compound, symmetry, system, functional, result
CuZnO2 (110), Pmma, 7.9 Å thick film, DFT-PBEsol, average nearest-neighbor distance 1.883 angstrom; vertical distance between the film's topmost and bottommost nuclei 5.965 angstrom; shortest nearest-neighbor distance 1.857 angstrom
HfIr3, Pm-3m, "(111) surface, 6.8 Å film", DFT-PBEsol, average nearest-neighbor distance 2.715 angstrom; vertical distance between the film's topmost and bottommost nuclei 4.473 angstrom; shortest nearest-neighbor distance 2.705 angstrom
NaIn2 (10-11), P6/mmm, 8.3 Å thick film, DFT-PBE, average nearest-neighbor distance 3.137 angstrom; vertical distance between the film's topmost and bottommost nuclei 5.930 angstrom; shortest nearest-neighbor distance 3.018 angstrom
MoP, P-6m2, "(11-20) surface, 9.6 Å film", DFT-PBEsol, average nearest-neighbor distance 2.407 angstrom; vertical distance between the film's topmost and bottommost nuclei 8.296 angstrom; shortest nearest-neighbor distance 2.360 angstrom
Y2Al3As2, -, "(001) film, about 14 Å thick (on the ordered crystal's own axes), with Sb for the outermost As", DFT-PBEsol, average nearest-neighbor distance 2.786 angstrom; vertical height h between the lowest and highest atoms 12.72 angstrom; separation between a replacement atom and the closest atom in the rest of the thin film 2.806 angstrom
HfZrO4, P21, "(100) surface, 5.1 Å film", DFT-PBE, average nearest-neighbor distance 2.008 angstrom; vertical distance between the film's topmost and bottommost nuclei 4.243 angstrom; shortest nearest-neighbor distance 1.932 angstrom
TiNbRu2, Fm-3m, "(110) surface, 8.9 Å film", DFT-PBE, average nearest-neighbor distance 2.623 angstrom; vertical distance between the film's topmost and bottommost nuclei 6.763 angstrom; shortest nearest-neighbor distance 2.524 angstrom
AuAg3 (0001), P63/mmc, 4.7 Å thick film, DFT-PBEsol, average nearest-neighbor distance 2.861 angstrom; vertical distance between the film's topmost and bottommost nuclei 2.382 angstrom; shortest nearest-neighbor distance 2.860 angstrom